First-principles data

Formula; Symmetry; System; Functional; Remark; Result; experiment
Au2Ga2Sn; P63/mmc; -; PET-MAD-S 1.6 (machine-learned potential); -; enthalpy of formation -0.20 eV atom⁻¹; -
Co8Fe4Si3Ge; Pm-3m; -; OFR2; doubtful: it includes the strain energy of another functional's geometry; enthalpy of formation -0.33 eV atom⁻¹; -
MgCaSb2; Pmmn; (100) face, d_slab = 4.4 Å; r2SCAN+D3(BJ); doubtful: it includes the strain energy of another functional's geometry; γ_surf 0.63 J/m^2; -
As7P; P1; -; r2SCAN+D3(BJ); -; enthalpy of formation 0.01 eV atom⁻¹; -
SnMnNa2Se4; P-4; neutral sodium vacancy (site 1 of 2), 32-atom simulation cell; r2SCAN+rVV10; -; "theoretical largest Eg near the Fermi energy 1.367 eV; theoretical E_LUMO − E_HOMO 0.000 eV"; -
Au5Ba2Ge3; P-4m2; neutral gold vacancy (site 3 of 4), 30-atom simulation cell; HSE; -; DOS within ~0.4 eV of EF 0.321 states/eV per atom; -
SnCr4Se8; R-3m; neutral selenium vacancy (site 1 of 2), 26-atom supercell, referenced to the pure elements; GGA-PBEsol; -; E_form 1.34 eV; -
CuAu-type InCuS2; -; -; HSE; -; "theoretical largest Eg near the Fermi energy 1.130 eV; theoretical E_LUMO − E_HOMO 1.130 eV"; InCuS2 (phase not stated): band gap = 1.55 eV (single crystal, 4.2 K, free exciton A energy plus exciton binding energy, photoluminescence)
AlZn2Rh3; Cmmm; (010) face, d_slab = 18.9 Å; optB88-vdW; -; DOS within ~0.2 eV of EF 0.399 states/eV per atom; -
Al2InAsSb2; Imm2; (010) face, d_slab = 6.5 Å; WC; -; electron affinity 4.80 eV; -
infinite-layer CuCaO2; -; substitutional iron impurity at the calcium site, substituted fraction x = 1/8; HSE03; doubtful: the k-mesh, or the interpolation on it, may be too coarse; net μ_spin per cell 1.997 μB; -
AgSr2; C2/m; substitutional barium impurity at the strontium site (3-fold site), substituted fraction x = 1/24; r2SCAN+SOC; doubtful: it includes the strain energy of another functional's geometry; substitutional energy 0.09 eV; -